Calculated properties

amorphous InGaZnO4 of low density (5.53 g/cm³), O atom (bonded to 2 Ga and 1 Zn at 1.80 to 2.00 Å), defect-free, quenched sample 2
functional: HSE06 on r2SCAN geometries
remark: such values missed their lab check; a learned potential made the glass
quadrupole coupling C_Q of ¹⁷O: -4.23 MHz